Simulation summary

According to PBE0@PBE, Ba3GaN3 (0001) (space group P6_3/m) (slab thickness = 11.4 Å) has an electron affinity χ of 1.67 eV. According to HSE06@PBE, the (11-20) surface of CdZnS2 (space group R3m) (11.8 Å film) has a theoretical band-gap energy of 2.81 eV.